Calculated properties

| crystal | system | functional | N(E) within ~0.2 eV of EF [states/eV per atom] |
|---|---|---|---|
| Mo3TaTi2 | (110) surface slab, t ≈ 9 Å, outermost Ti atoms replaced with Nb | r²SCAN | 0.804 |